{"formula": "Si2Zr", "sg": "#63", "case": "one H atom captured by the Si monovacancy, lowest-energy Si site, H coordinated by 2 Zr and 2 Si", "xc": "r2SCAN", "shortest H-Zr interatomic distance [Å]": 2.03, "shortest H-Si interatomic distance [Å]": 2.63, "distance from H to the nearest ideal Si lattice site (vacant) [Å]": 1.00}